At the LAK on r²SCAN geometries level, an O atom (bonded to 2 In and 1 Zn at 1.88 to 2.09 Å) in amorphous multicomponent oxide with In, Ga and Zn cations in a mole ratio of 2:1:1 (defect-free, melt-quenched sample 7) (remark: such values missed their lab check; a learned potential made the glass) shows an oxygen-17 quadrupolar coupling C_Q of 3.22 MHz. At the DFT-r2SCAN level, an O atom (bonded to 3 In and 1 Zn at 2.08 to 2.35 Å) in amorphous multicomponent oxide with In, Ga and Zn cations in a mole ratio of 5:1:6 (defect-free, melt-quenched sample 1) (remark: such values missed their lab check; a learned potential made the glass) shows an oxygen-17 quadrupolar coupling C_Q of 3.44 MHz and an asymmetry η_Q of the quadrupole coupling tensor of 0.86. At the r²SCAN with semicore states level, an O atom (bonded to 2 In, 1 Ga and 1 Zn at 1.85 to 2.30 Å) in amorphous InGaZnO4 of low density (5.53 g/cm³) (defect-free, quenched sample 8) (remark: such values missed their lab check; a learned potential made the glass) shows an oxygen-17 quadrupolar coupling C_Q of 3.60 MHz. According to LAK on r²SCAN geometries, an O atom (bonded to 1 In and 3 Zn; 2.55 Å from the defect) at an O vacancy holding two H (charge +2; as one H on metal and a hydroxyl; the missing O was bonded to 2 In and 2 Zn; nearest metals Zn at 1.9 Å, In at 2.0 Å, In at 2.3 Å, Zn at 3.0 Å and Zn at 3.5 Å) in In-Zn-O in the amorphous phase (In:Zn at. ratio 1:2) (remark: such values missed their lab check; a learned potential made the glass; the sign means little, as η is near 1) has an oxygen-17 quadrupolar coupling C_Q of -2.05 MHz.